Simulation summary

| Crystal | Symmetry | Functional | Bulk elastic modulus [GPa] |
|---|---|---|---|
| NaCo2(SeO4)2(OH)·H2O | Cm | r2SCAN+rVV10 | 66 |
| Cu2Co(AsO4)2 | P-1 | r2SCAN+U | 69 |